Calculated properties

At the r2SCAN level, orthorhombic ordered Mg₀.₅Cd₀.₅B₂ [No. 47] shows a mean atomic volume of 10.3 Å³/atom.
At the PBEsol level, tetragonal Cr1 Mn1 [No. 129] shows a lattice parameter a of 2.778 Å, a lattice parameter c of 5.589 Å, a crystallographic density D_x of 8.232 g/cc and an average nearest-neighbor distance of 2.341 Å.
At the r2SCAN+D3(BJ) level, tetragonal zirconium orthogermanate [No. 125] (+2% biaxial strain in the (001) plane, other dimensions held) shows an energy relative to the unstrained structure of 13.44 meV per atom and an average of the two in-plane principal stresses (tension taken as positive) of 10.04 GPa.
At the HSEsol level, monoclinic As1 S2 Sb2 [No. 12] (+2.25% biaxial strain in the (001) plane, other dimensions held) shows a calculated band gap E_g of 0.63 eV.